ThNI (No. 59) / vdW-DF-cx / mass per unit volume: 6.93 g/cm^3 / energy relative to competing phases: 172 meV atom⁻¹
CrV₂H₆ (No. 71) / r²SCAN / mass per unit volume: 4.53 g/cm^3 / energy relative to competing phases: -6 meV atom⁻¹ / cohesive energy E_c: 3.19 eV atom⁻¹ / DOS(E_F): 0.30 per eV per atom
InScPt₂Te₅ (No. 164) / r2SCAN+rVV10 / mass per unit volume: 8.32 g/cm^3 / energy relative to competing phases: 41 meV atom⁻¹ / cohesive energy E_c: 4.21 eV atom⁻¹ / DOS(E_F): 0.27 per eV per atom
Al₈Fe₄Nb (No. 139) / r²SCAN / mass per unit volume: 4.95 g/cm^3 / cohesive energy E_c: 4.44 eV atom⁻¹ / DOS(E_F): 0.463 per eV per atom
RuCu₃O₄ (No. 12) / r²SCAN / mass per unit volume: 6.51 g/cm^3 / energy relative to competing phases: 159 meV atom⁻¹ / cohesive energy E_c: 4.34 eV atom⁻¹ / DOS(E_F): 0.42 per eV per atom
BeMnCrO4 (P21/c) / r2SCAN+U / mass per unit volume: 4.59 g/cm^3 / energy relative to competing phases: 9 meV atom⁻¹
Sn₃TiSb₅ (No. 189) / r2SCAN+rVV10 / mass per unit volume: 7.12 g/cm^3 / energy relative to competing phases: 201 meV atom⁻¹ / cohesive energy E_c: 3.21 eV atom⁻¹ / DOS(E_F): 0.53 per eV per atom
Be₄BC₂ (No. 166) / r²SCAN / mass per unit volume: 2.54 g/cm^3 / energy relative to competing phases: 169 meV atom⁻¹ / cohesive energy E_c: 5.33 eV atom⁻¹
LaNbF7 (P21/c) / r2SCAN+rVV10 / mass per unit volume: 4.97 g/cm^3 / energy relative to competing phases: 17 meV atom⁻¹ / cohesive energy E_c: 5.74 eV atom⁻¹
Fe₂ZnGeN₄ (No. 7) / r²SCAN / mass per unit volume: 5.67 g/cm^3 / energy relative to competing phases: 17 meV atom⁻¹ / cohesive energy E_c: 4.46 eV atom⁻¹
Nb₃Ti₂C (No. 5) / r²SCAN / mass per unit volume: 6.88 g/cm^3 / energy relative to competing phases: 22 meV atom⁻¹ / cohesive energy E_c: 6.40 eV atom⁻¹ / DOS(E_F): 0.99 per eV per atom
ZnRh2SiS6 (Cm) / r2SCAN+rVV10 / mass per unit volume: 4.65 g/cm^3 / energy relative to competing phases: 11 meV atom⁻¹ / cohesive energy E_c: 4.39 eV atom⁻¹